Calculated properties

ordered SnS₁.₅Se₀.₅ in C2/m by PET-MAD-S 1.6+D3(BJ) (machine-learned potential) => volume 23.7 Å³/atom
Mg3ZnS4 in Cm by DFT (PBEsol) => volume 21.7 Å³/atom
HfZrSn2S4Se4 in C2/m by PET-OMat-S+D3(BJ) (machine-learned potential) => volume 23.8 Å³/atom
ordered Al₀.₇₅Ga₀.₂₅Sb in P4̄3m by DFT (r2SCAN) => volume 29.3 Å³/atom
HfTaSi in Fmmm by MACE-MPA-0 (machine-learned potential) => volume 17.3 Å³/atom
NiBiP in Pca2₁ by DFT (PBEsol) => volume 17.8 Å³/atom
MoGeC₂ in P3m1 by PET-OMat-S (machine-learned potential) => volume 12.6 Å³/atom
Li₂BiNbO₆ in R3 by MACE-MPA-0 (machine-learned potential) => volume 11.7 Å³/atom
CSi₃ in P2/m by GFN1-xTB (tight binding) => volume 16.4 Å³/atom
FeCo2Ni in Pmm2 by PET-OMat-S (machine-learned potential) => volume 10.6 Å³/atom
HfZrW₂O₁₀ in P1 by DFT-LDA => volume 11.9 Å³/atom
ordered HgSe₀.₂₅Te₀.₇₅ in Fmm2 by PET-OMat-S (machine-learned potential) => volume 35.3 Å³/atom
InAl₅N₆ in C2/m by DFT (PBE) => volume 9.3 Å³/atom
Sn₃Ge₂Si₄C₃ in Cm by MACE-MPA-0 (machine-learned potential) (remark: doubtful: it relaxed to a cell whose proportions differ from the given one's by over 8%) => volume 18.1 Å³/atom
Ga₂NAs in R3m by DFT (PBE) => volume 17.4 Å³/atom
ScTaS₆ in Pm by SevenNet-l3i5+D3(BJ) (machine-learned potential) => volume 18.8 Å³/atom